Formula; System; Method; Remark; Result
polar orthorhombic (Pca21) ZrO2 with Mg on 3.12% of the cation sites and compensating vacancies on 1.56% of the O sites; (111) film at +1% biaxial strain, one quasi-random Zr31MgO63 cell, uniform polarization reversal through the tetragonal structure; r²SCAN; not checked against measurements; "polarization reversal barrier 26.5 meV per formula unit; ΔE between final and initial polarization states, E_final − E_initial, with dopants kept on their original sites 7.1 meV per formula unit; spontaneous polarization Ps (half the switched charge along c) 44.6 μC cm⁻²"
polar orthorhombic (Pca21) ZrO2 with Ga on 6.25% of the cation sites and Ta on 6.25% of the cation sites; stress-free, one quasi-random Zr28Ga2Ta2O64 cell, uniform polarization reversal with the polar and spacer layers swapping roles; r²SCAN+rVV10; "not checked against measurements; the band's highest image may be no saddle; another path to the same state is lower"; polarization reversal barrier 68.4 meV per formula unit
wurtzite AlN co-doped with Mg (4.17% of cation sites) and Zr (4.17% of cation sites); stress-free, one Al44Mg2Zr2N48 SQS, homogeneous ferroelectric reversal along the path through the layered-hexagonal nonpolar reference; r²SCAN+rVV10; not checked against measurements; "polarization reversal barrier 189.7 meV per formula unit; ΔE between final and initial polarization states, E_final − E_initial, with dopants kept on their original sites 2.3 meV per formula unit; spontaneous polarization Ps (half the switched charge along c) 130.1 μC cm⁻²"
polar orthorhombic (Pca21) HfO2 with Co on 6.25% of the cation sites and compensating vacancies on 3.12% of the O sites; stress-free, one quasi-random Hf30Co2O62 cell, uniform polarization reversal with oxygen crossing the cation planes, through Pbcm; r²SCAN+rVV10; not checked against measurements; "polarization reversal barrier 148.7 meV per formula unit; ΔE between final and initial polarization states, E_final − E_initial, with dopants kept on their original sites 0.1 meV per formula unit; spontaneous polarization Ps (half the switched charge along c) 65.6 μC cm⁻²"
polar orthorhombic (Pca21) Hf0.5Zr0.5O2 with Sc on 6.25% of the cation sites and compensating vacancies on 1.56% of the O sites; (001) film at -1% biaxial strain, one quasi-random Hf15Zr15Sc2O63 cell, uniform polarization reversal with oxygen crossing the cation planes, through Pbcm; PBEsol; not checked against measurements; "polarization reversal barrier 147.4 meV per formula unit; ΔE between final and initial polarization states, E_final − E_initial, with dopants kept on their original sites 2.2 meV per formula unit; spontaneous polarization Ps (half the switched charge along c) 66.1 μC cm⁻²"
Pca2₁ ZrO2 with Y on 3.12% and Nb on 3.12% of the cation sites; stress-free, single Zr30YNbO64 special quasirandom structure, lowest-barrier path found without constraints for polarization reversal in 32 formula units; r²SCAN+rVV10; not checked against measurements; polarization reversal barrier 32.5 meV per formula unit
wz-GaN with Ti and compensating vacancies on 18.8% and 6.25% of the cation lattice sites, respectively; stress-free, single Ga36Ti9N48 special quasirandom structure, lowest-barrier path found without constraints for polarization reversal in 48 formula units; r²SCAN+rVV10; not checked against measurements; polarization reversal barrier 94.0 meV per formula unit
wurtzite AlN co-doped with Mg (12.5% of cation sites) and Sn (12.5% of cation sites); stress-free, one Al36Mg6Sn6N48 SQS, homogeneous ferroelectric reversal along the path through the layered-hexagonal nonpolar reference; r²SCAN; not checked against measurements; "polarization reversal barrier 224.6 meV per formula unit; ΔE between final and initial polarization states, E_final − E_initial, with dopants kept on their original sites -6.1 meV per formula unit; spontaneous polarization Ps (half the switched charge along c) 127.4 μC cm⁻²"